Computed values

Compound; Symmetry; Method; Remark; ΔE_mix vs. Pm PdCd2Al and Pm PdHg2Al [meV atom⁻¹]
monoclinic Pd2Cd3HgAl2; No. 6; PBE; doubtful: it includes the strain energy of another functional's geometry; 9.296